| crystal | space group | method | mean Bader charge on barium atoms [e] | mean Bader charge on gallium atoms [e] | mean Bader charge on nitrogen atoms [e] |
|---|---|---|---|---|---|
| Ba3Ga3N5 | C2/c, No. 15 | r2SCAN | 1.42 | 1.46 | -1.73 |